r²SCAN predicts that a (311)-oriented surface of CdCu$_4$Tb (F$\bar{4}$3m) has a surface energy of 1.51 J/m².
r²SCAN gives Hf$_3$Gd$_2$ (Cmcm) a formation energy of 0.08 eV per atom.
r²SCAN predicts that a (24$\bar{1}$)-oriented surface of fergusonite NbLaO$_4$ (C2/c) has a surface energy of 1.01 J/m².
r2SCAN+rVV10 predicts that Ca6Ag2SnTe3 (C2/m) has a formation energy of -1.02 eV per atom.
r²SCAN gives Ga$_3$Ni$_8$LiO$_{16}$ (C2) a largest atomic moment of 1.67 μB, a magnetisation of 0.09 T and a lead of parallel spins over the best other order of -62 meV per magnetic atom.
r2SCAN+rVV10 gives Ra4BaO5 (I4/m) a density of 8.20 g/cm³, an energy above competing phases of 6 meV/atom and a cohesive energy of 4.96 eV/atom.
r2SCAN+rVV10 gives the (101) surface of ScSbO4 (P2/c) an ionization energy of 7.40 eV.
r²SCAN gives a (113)-oriented surface of ordered TiRu$_2$Sn$_{0.5}$Ge$_{0.5}$ (P4/mmm) a surface energy of 2.47 J/m².